Simulation summary

formula, space group, theory, result
Ga4Se3S, P63mc, "the study of doping limits (r2SCAN+rVV10, against HSE06's band edges)", E_F − E_V at the p-type doping limit -1.10 eV
K3Ta(O2)4, "I-42m, no. 121", GGA-PBEsol, density 3.94 g cm⁻³; formation energy ΔE_cp relative to the most competing phases 120 meV/atom